Calculations on tetragonal VIr (P4/mmm, no. 123) (lattice fixed to that of VNi) with HISS+SOC yield a density of states within about 0.2 eV of the Fermi level of 0.670 states/eV per atom and a mean Fermi velocity of 7.292 10⁵ m/s.

Calculations on tetragonal Zr4CdGa (I422, no. 97) (+2% [110] uniaxial strain) with HSEsol+SOC yield a density of states within about 0.2 eV of the Fermi level of 0.540 states/eV per atom, an energy relative to the unstrained cell of 3.637 meV/atom and a uniaxial stress, positive in tension of 2.808 GPa.

Calculations on BaMgAl3 (I-4m2) (+2% uniaxial strain along [100]) with LAK yield a density of states within about 0.2 eV of the Fermi level of 0.345 states/eV per atom, an energy relative to the unstrained cell of 2.442 meV/atom and a uniaxial stress, positive in tension of 1.567 GPa.

With r²SCAN+D4, we obtain for hexagonal AuBeAs (P6_3mc, no. 186) a density of states within about 0.2 eV of the Fermi level of 0.075 states/eV per atom.

With r²SCAN, we obtain for Mg2Cu3S4Te (R3m) (-1.5% uniaxial strain along [0001]) a density of states within about 0.2 eV of the Fermi level of 0.665 states/eV per atom, an energy relative to the unstrained cell of 1.416 meV/atom and a uniaxial stress, positive in tension of -1.342 GPa.

With GGA-PBEsol, we obtain for Mg3Ti2 (R-3m) (on the lattice of Mg3Hf2) a density of states within about 0.2 eV of the Fermi level of 0.821 states/eV per atom.

With r²SCAN, we obtain for trigonal Lu2PdAl6 (P-3m1, no. 164) a density of states within about 0.2 eV of the Fermi level of 0.424 states/eV per atom.

Calculations on tetragonal Sr4ZnIn (P4/mmm, no. 123) with HSE06 yield a density of states within about 0.2 eV of the Fermi level of 0.691 states/eV per atom.

Calculations on trigonal Pb3Ge2Si (P3m1, no. 156) with OFR2 yield a density of states within about 0.2 eV of the Fermi level of 0.131 states/eV per atom.

With r²SCAN, we obtain for tetragonal LaCuGa2Al (I-4m2, no. 119) (lattice fixed to that of LaAgGa2Al) a density of states within about 0.2 eV of the Fermi level of 0.265 states/eV per atom, a Drude plasma energy (mean over directions) of 4.115 eV, a Drude plasma energy (in the basal plane) of 4.446 eV, a Drude plasma energy (along c) of 3.357 eV, a resistivity times mean free path, ρλ (mean over directions) of 20.95 10⁻¹⁶ Ω m² and a resistivity times mean free path, ρλ (in the basal plane) of 19.24 10⁻¹⁶ Ω m².

Calculations on Ba2AuSi (R3m) with AM05 yield a density of states within about 0.2 eV of the Fermi level of 0.763 states/eV per atom and a mean Fermi velocity of 2.965 10⁵ m/s.

Calculations on tetragonal SrPb2Bi (P4/mmm, no. 123) with LDA (VWN) (remark: doubtful) yield a density of states within about 0.2 eV of the Fermi level of 0.565 states/eV per atom.

Calculations on cubic Mn3Ru (Pm-3m, no. 221) with r²SCAN+SOC (remark: doubtful: a missing or small moment may come from starting with too little spin, or none) yield a density of states within about 0.2 eV of the Fermi level of 1.468 states/eV per atom.

With r²SCAN+SOC, we obtain for TiRu4Pt (F-43m) (on the lattice of TiCo4Pt) a density of states within about 0.2 eV of the Fermi level of 1.184 states/eV per atom.

Calculations on hexagonal YPd3Al2 (P6/mmm, no. 191) with WC yield a density of states within about 0.2 eV of the Fermi level of 0.492 states/eV per atom.

With HSE06, we obtain for Hf2SnS3Te3 (P3m1) a density of states within about 0.2 eV of the Fermi level of 0.162 states/eV per atom.

With GGA-PBEsol, we obtain for tetragonal La4IrZn3 (P4/mmm, no. 123) a density of states within about 0.2 eV of the Fermi level of 0.824 states/eV per atom, a shear modulus (Hill average) of 21.69 GPa, a Young's modulus (Hill average) of 58.47 GPa, an elastic constant C11 of 103.9 GPa, an elastic constant C12 of 39.26 GPa and an elastic constant C13 of 51.33 GPa.

Calculations on MnCo2Al (Fm-3m) (+1.2% biaxial strain in the (111) plane) with r²SCAN yield a density of states within about 0.2 eV of the Fermi level of 0.616 states/eV per atom, a mean Fermi velocity of 1.888 10⁵ m/s, a spin polarisation near the Fermi level of 20.91 %, a largest spin moment on one atom of 2.960 μB, an energy relative to the unstrained cell of 4.716 meV/atom and a mean in-plane stress, positive in tension of 5.314 GPa.

Calculations on trigonal BaOsAsO6 (P312, no. 149) with GAM (remark: not the ground state) yield a density of states within about 0.2 eV of the Fermi level of 0.276 states/eV per atom, a spin polarisation near the Fermi level of 75.19 % and a largest spin moment on one atom of 1.926 μB.

Calculations on cubic TiHfCr4 (F-43m, no. 216) with LDA yield a density of states within about 0.2 eV of the Fermi level of 0.574 states/eV per atom.

With HSE06, we obtain for orthorhombic Ru2PtNi (Pmmm, no. 47) (remark: doubtful: the average over energy may be far from the value at the Fermi level itself, and can even change the other way) a density of states within about 0.2 eV of the Fermi level of 0.739 states/eV per atom.

With LDA, we obtain for rhombohedral BaMgCu2 (R-3m, no. 166) a density of states within about 0.2 eV of the Fermi level of 0.566 states/eV per atom and a mean Fermi velocity of 5.000 10⁵ m/s.

Calculations on tetragonal InMnP (P4/nmm, no. 129) with LDA yield a density of states within about 0.2 eV of the Fermi level of 0.818 states/eV per atom.

Calculations on tetragonal CuNiZn2 (P4/mmm, no. 123) with HSE06 yield a density of states within about 0.2 eV of the Fermi level of 0.334 states/eV per atom and a mean Fermi velocity of 8.396 10⁵ m/s.

With MS2, we obtain for tetragonal Nb2Pd (I4/mcm, no. 140) (-2.4% isotropic strain within the (001) plane) a density of states within about 0.2 eV of the Fermi level of 1.105 states/eV per atom.

With OFR2, we obtain for orthorhombic Y3TaN4 (Cmmm, no. 65) a density of states within about 0.2 eV of the Fermi level of 0.217 states/eV per atom.

With GGA-PBEsol, we obtain for orthorhombic CaNiO2 (Cmcm, no. 63) a density of states within about 0.2 eV of the Fermi level of 0.376 states/eV per atom, a spin polarisation near the Fermi level of -34.79 % and a largest spin moment on one atom of 0.362 μB.

Calculations on C54 TiSi2 with HISS yield a density of states within about 0.2 eV of the Fermi level of 0.267 states/eV per atom.

With OFR2, we obtain for cubic Ir7Rh (Fm-3m, no. 225) a density of states within about 0.2 eV of the Fermi level of 0.971 states/eV per atom.

With r²SCAN, we obtain for tetragonal V3Rh2Pt (P4/mmm, no. 123) a density of states within about 0.2 eV of the Fermi level of 0.983 states/eV per atom, a Drude plasma energy (mean over directions) of 6.228 eV, a Drude plasma energy (in the basal plane) of 6.479 eV, a resistivity times mean free path, ρλ (mean over directions) of 6.067 10⁻¹⁶ Ω m², a resistivity times mean free path, ρλ (in the basal plane) of 5.390 10⁻¹⁶ Ω m² and a resistivity times mean free path, ρλ (along c) of 8.102 10⁻¹⁶ Ω m².

Calculations on rutile TaO2 (P42/mnm) with r²SCAN yield a density of states within about 0.2 eV of the Fermi level of 0.375 states/eV per atom.

Calculations on Ti6PdPt (Pm-3) with WC yield a density of states within about 0.2 eV of the Fermi level of 1.308 states/eV per atom.